DFT results

With DFT (r2SCAN), we obtain for an O atom (neighbours Ga at 1.90 Å (which has 4 O), Zn at 1.95 Å (4 O), In at 2.18 Å (5 O), In at 2.36 Å (6 O); 2.63 Å from the defect) at an O vacancy (charge 0; the missing O was bonded to 1 In, 1 Ga and 2 Zn; nearest metals Ga at 1.5 Å, Zn at 1.5 Å, In at 2.2 Å, Zn at 2.5 Å and Zn at 3.6 Å) in melt-quenched amorphous InGaZnO4 (quench rate 3 K/ps) (remark: not checked against measurements; a learned potential made the glass; with the core hole its sign may differ) an initial-state ΔBE(O 1s) vs. the O mean in the defect-free film of 0.44 eV and a defect-induced initial-state shift in the O 1s binding energy of the same atom of 0.36 eV.
Calculations on the band of the Si-H stretch of SiH bonded to three Si (one mode per cell) at the reacting site after the step SiH3* → SiH* + H2(g) (at two bonded surface atoms (Si-SiH3 and Si-H)) on (110)-oriented silicon with hydrogen surface termination outside the reaction site (supercell cross-section 1.3 nm²) with rev-vdW-DF2 (remark: the product may have lower forms) yield a harm. freq. of 2087 1/cm.
Calculations on a Si_La center in A-lanthanum oxide (ground-state configuration in each charge state) with DFT (r2SCAN) (remark: not checked against measurements) yield a minimum eigenvalue of the elastic dipole tensor P(q = +1), electron chemical potential at the VBM (positive for a defect that expands the host) of -11.6 eV, an intermediate principal value of the elastic dipole tensor (positive = expansive) for charge state +1, Fermi level at the VBM of -11.6 eV and a largest principal elastic dipole component, q = +1, Fermi level referenced to and set at the VBM (positive sign for lattice dilation) of 4.3 eV.
With r²SCAN+rVV10, we obtain for H2S on the clean SrO-terminated tetragonal SrTiO3(001) surface (intact molecule, surface coverage 0.83 nm^-2) (remark: not checked against measurements; the real surface's reconstruction is left out; at best metastable, as a reacted form is lower in r2SCAN+rVV10) a binding energy to the surface (negative if bound) of -0.47 eV.